First-principles data

* zero-bias MIM junction of FE Hf<sub>0.5</sub>Zr<sub>0.5</sub>O<sub>2</sub>(001) (Pca2_1) with Ag(111) on both sides, 8 cation planes thick, ordered alloy, fcc Ag strained to fit the film, abrupt single-domain model, polarization counted from cubic fluorite, polarized from bottom to top, with one O moved from the film's outermost layer into the electrode at the bottom interface, one per 79 Å², neutral cell: r2SCAN+rVV10 (remark: not checked against measurements) distance from the vacancy to the nearest Zr atom after relaxation 1.78 Å, distance from the vacancy to the nearest Ag atom after relaxation 1.76 Å, distance of the migrated O to its nearest Ag in the relaxed structure 2.26 Å